Calculated properties

r²SCAN+D4 gives SbTe5 [C2] a shear modulus G of 10 GPa and an E-modulus of 26 GPa. r2SCAN predicts that NiSc5Nb6O24 [P2/c] has a ρ of 4.92 g cm⁻³, a decomposition energy (negative if stable) of 28 meV/atom and a cohesion energy of 6.78 eV atom⁻¹. r²SCAN+rVV10 predicts that the K3LaF6 (111) surface [Ia-3, #206] (remark: perhaps lowered by a distortion) has a surface energy of 0.3 J m-2. r2SCAN predicts that Hf5Ga2B8 [P-6m2] has a net magnetic moment μ of 0.0 μB per atom. HSE06 gives Sr16Ti15PoO48 [R-3] a net magnetic moment μ of 0.0 μB per atom. r²SCAN+rVV10 predicts that the Y3MgONSe3 (10-2) surface [P2_1/m, #11] (remark: may be polar) has a surface energy of 0.9 J m-2. r²SCAN+rVV10 predicts that the ordered GaSb0.2As0.8 (301) surface [P2_1, #4] has a surface energy of 0.7 J m-2. r²SCAN+U predicts that Ni13Ir2O16 [R-3m, #166] has a bulk modulus B of 197 GPa.